DFT results

ScCuHf2N4 [Cmcm] by r²SCAN (remark: doubtful: it includes the strain energy of another functional's geometry) => formation energy -1.53 eV per atom
Sn2GeTe6 [R-3] by rev-vdW-DF2 => formation energy -0.09 eV per atom
Zn2SbTi3O8 [R-3m] by HSE => formation energy -2.11 eV per atom
AgAuCu3In [P-3m1], P-3m1 order with 0% unlike pairs by OFR2 (remark: doubtful: it includes the strain energy of another functional's geometry) => formation energy 0.02 eV per atom